{"formula": "gallium zinc oxide (amorphous, 1 Ga per 1 Zn)", "case": "Zn atom (bonded to 4 O; 3.58 Å from the defect) at interstitial H (charge -1; as a hydroxyl; nearest metals Zn at 2.4 Å, Zn at 2.5 Å, Ga at 2.6 Å, Ga at 2.7 Å and Zn at 2.7 Å)", "xc": "r2SCAN meta-GGA", "remark": "such values missed their lab check; a learned potential made the glass; metals trap two of the electrons; includes a lasting rearrangement of the glass", "C_Q (e²qQ/h) of ⁶⁷Zn [MHz]": 26.6, "η (EFG)": 0.49}
{"formula": "gallium zinc oxide (amorphous, 1 Ga per 2 Zn)", "case": "Zn atom (bonded to 4 O at 1.91 to 2.03 Å), quenched sample no. 4, free of defects", "xc": "r2SCAN with semicore states", "remark": "such values missed their lab check; a learned potential made the glass", "C_Q (e²qQ/h) of ⁶⁷Zn [MHz]": -22.2}